Simulation summary

Crystal & Space group & Case & Theory & Result \\
\hline
InGaAsP & Pmm2, orthorhombic & neutral antisite gallium on the arsenic sublattice (next to 4 Ga), 24-site supercell & DFT (PBEsol) & average outward relaxation of the first-neighbor shell around the defect 0.015 Å; maximum host-atom displacement 0.043 Å \\
diamond cubic silicon & - & (110)-oriented surface, 3.8 Å slab, dangling bonds saturated with H & rSCAN & surface energy γ relative to the bulk crystal and gas-phase H$_2$ 0.106 J m⁻² \\